Simulation summary

compound, case, functional, remark, C_Q(⁷¹Ga) [MHz]
low-density amorphous InGaZnO4 (5.24 g/cm³), "Ga atom (bonded to 4 O at 1.77 to 1.93 Å), quenched structure 7, no defects", r2SCAN with semicore states, such values missed their lab check; a learned potential made the glass, 22.5